Calculated properties

Calculations on CoPd3Sn4 (Pm) (no spin) with r2SCAN yield a density of 9.50 g/cc, a cohesion energy of 4.08 eV atom⁻¹ and a density of states at the Fermi level of 0.32 per eV per atom.
With r²SCAN+rVV10, we obtain for Li3BN2 (I4/mmm, no. 139) an E_f of -0.89 eV atom⁻¹. Experiment gives Li3BN2 (phase not stated) a formation enthalpy of -534.5 kJ/mol (298 K, oxide melt solution calorimetry).